Computed values

- P4/mmm TiAlN₂(001) [rock salt (100)] on P6₃/mmc NiSb(101̄0): r²SCAN+rVV10 ideal work of separation (W_sep) 1.43 J/m^2, shortest nearest-neighbour distance across the interface 2.81 Å, Φ(film) − Φ(substrate) -3.06 eV
- interface between Al and 3C-SiC(100): r2SCAN γ_int 1.96 J/m^2
- Fm3̄m VN(100) on P4/nmm BiOF(001): r²SCAN+rVV10 (remark: this method failed a lab check: work of separation) ideal work of separation (W_sep) 0.77 J/m^2
- Pnma LaRhO₃(001)/Ia3̄ La₂O₃(110) heterojunction: r²SCAN+rVV10 with HSE06 band edges Ev(film) - Ev(substrate) 1.30 eV, Ec(film) - Ec(substrate) -1.46 eV
- Ca₀.₇Si₀.₃O₁.₃ deposited on Ga₂AsP: r²SCAN with hybrid band edges (remark: a learned potential made the glass; this method failed its lab check) Ec(insulator) - Ec(semiconductor) 1.758 eV, Ev(semiconductor) - Ev(insulator) 2.765 eV
- interface between Ca₅Ag₃ and diamond(100): r²SCAN with HSE06 band edges (remark: this method failed its lab check) ΦBn 4.31 eV, ΦBp 0.98 eV
- Fd3̄m Si(100) on F4̄3m GaSb(100): r²SCAN+rVV10 ideal work of separation (W_sep) 1.61 J/m^2, shortest nearest-neighbour distance across the interface 2.38 Å, interface dipole 0.53 eV
- Ga replacing Si at the interface between Si(001) and SiO₂, model with interface roughness, 0.42×10¹⁴ cm⁻²: r2SCAN (remark: an idealized interface; this method failed its lab check) dopant segregation energy (interface minus Si bulk) -0.12 eV
- interface of β-Al0.75In0.25GaO3 with β-(Al0.25Ga0.75)2O3 on β-(Al0.25Ga0.75)2O3(010): a dielectric-dependent hybrid with spin–orbit coupling (remark: this method failed a lab check: barrier for holes) Ev(first layer) - Ev(second layer) -0.004 eV
- P6₃/mmc Ta₃AlC₂(0001) on R3m MoS₂(0001): r²SCAN+rVV10 (remark: this method failed a lab check: work of separation) ideal work of separation (W_sep) 2.32 J/m^2
- Zr₀.₇La₀.₃O₁.₈₅ deposited on monolayer MoS₂: dielectric-dependent PBE0 (remark: a learned potential made the glass; this method failed its lab check) calculated electronic band gap of the insulating layer 5.726 eV
- B₀.₈Ga₀.₂O₁.₅ deposited on GaN: r2SCAN (remark: a learned potential made the glass) volumetric mass density of the gate dielectric 2.169 g/cc, high-frequency dielectric constant of the insulator 2.148
- Cmcm YGe3(001) on Cmcm Fe3Al2Si4(001): r²SCAN+rVV10 ideal work of separation (W_sep) 2.93 J/m^2, shortest nearest-neighbour distance across the interface 2.31 Å, Φ(film) − Φ(substrate) 0.12 eV
- Pnnm CrB₄(001) on Pbca ZnAs(001): r²SCAN+rVV10 (remark: this method failed a lab check: work of separation) ideal work of separation (W_sep) 1.85 J/m^2
- Pm3̄m HfRu(100)/P4/nmm AgLaOS(001): r²SCAN+rVV10 with HSE06 band edges (remark: this method failed a lab check: a barrier's change between two metals on one substrate) ΦBn -0.01 eV, ΦBp 2.40 eV
- interface of ZnTe with AlSb on GaSb(110): HSE06 with spin–orbit coupling (remark: this method failed a lab check: barrier for electrons) Ec(second layer) - Ec(first layer) -0.063 eV
- Pt(110)/monolayer WS₂ contact: r²SCAN+rVV10 with HSE06 band edges (remark: this method failed a lab check: a barrier's change between two contacts, against spectra) ΦBn 0.994 eV, ΦBp 1.072 eV
- P4̄2₁c Pd₄S(001) on R3̄c Al₂O₃(112̄3): r²SCAN+rVV10 (remark: this method failed a lab check: work of separation) ideal work of separation (W_sep) 1.81 J/m^2
- interface between MoPt₂Si₃ and Ge(100): r2SCAN γ_int 0.70 J/m^2
- a-SiO₂/largely crystalline HfO₂ with a dipole layer of mixed oxide, 75% Ti plus 25% C: r2SCAN (remark: a learned potential made the glass) Vt shift -0.143 V, thickness increment Δt 2.799 Å, E_form per cation w.r.t. crystalline oxide 0.102 eV
- vertical ZrSSe/MoSTe heterostructure of monolayers: r²SCAN+rVV10 with HSE06 band edges (remark: unreliable, as it has next to no gap) Ec(top layer) - Ec(bottom layer) -1.195 eV
- P6₃/mcm Sc₅Si₃(0001) on F4̄3m GaP(111)B: r²SCAN+rVV10 shortest nearest-neighbour distance across the interface 2.48 Å, interface dipole -1.46 eV
- Au₃Ga/ZrO₂ gate stack: r²SCAN with HSE06 band edges (remark: a learned potential made the glass; doubtful) ΦBp 3.544 eV
- Zr₃Mo/HfSiO₄ gate stack: r²SCAN with HSE06 band edges (remark: a learned potential made the glass; doubtful) ΦBp 4.837 eV
- Pnma PtSi(100) on Cmcm CaSO4(100): r²SCAN+rVV10 shortest nearest-neighbour distance across the interface 1.80 Å, interface dipole 0.85 eV
- crystalline Rh/Al₂O₃ gate stack, with 4.5 O/nm² at the interface: r2SCAN (remark: a learned potential made the glass; this method failed its lab check) effective work function 5.922 eV
- substitutional S on the Si site at the type-B CoSi₂/Si(111) interface, 1.95×10¹⁴ cm⁻²: r2SCAN (remark: the contact is strongly strained; a lone dopant may differ; an idealized interface; this method failed its lab check) energy of the substitutional solute deep inside the Si region, relative to the primary interface site 1.59 eV, substitutional dopant energy in the sixth silicon atomic layer from the interface, referenced to the primary interface site 1.91 eV, energy for Si-site substitution in the third atomic layer of Si with respect to the main interfacial site 1.76 eV, substitutional impurity energy in the second atomic plane of silicon, referenced to the principal interface site 0.00 eV, relative energy when substituting for Si in the first Si atomic layer (main interface site = 0) 1.35 eV, ΔE vs. main interface site (Si site, CoSi₂ atomic layer 1) 1.12 eV
- interface of SiGe (Ge fraction 0.90625) with AlAsP (P fraction 0.0625) on GaAs(110): HSE06 with spin–orbit coupling Ev(first layer) - Ev(second layer) 1.252 eV, calculated Eg(first layer) 0.745 eV, calculated Eg(second layer) 1.986 eV
- interface between V₂C and β-Ga₂O₃(100): r2SCAN γ_int -1.04 J/m^2
- R3̄m Bi(0001) on P4/nmm LaOF(101): r²SCAN+rVV10 (remark: this method failed a lab check: work of separation) ideal work of separation (W_sep) 0.31 J/m^2
- MgF₂(100) with a Mo(110) overlayer: r²SCAN+rVV10 with HSE06 band edges ΦBn 2.68 eV
- C2/c GdNbO4(010) on C2/c Ta2O5(111): r²SCAN+rVV10 ideal work of separation (W_sep) 1.28 J/m^2, shortest nearest-neighbour distance across the interface 2.05 Å, interface dipole -0.07 eV